First-principles data

Q: What does r²SCAN+rVV10 give for α-MoO₃(010) (initially bare) at a coverage of 0.8 HCl/nm² (simulation cell with a 1.29 nm² cross-section parallel to the surface) (remark: from a provisional projection; the slab may be too thin)?
A: The mean ICOHP per H-Cl bond, added H with 1 Cl neighbors is -7.90 eV and the ICOBI bond index of the H–Cl bonds, averaged over added H with Cl coordination number 1 is 0.90.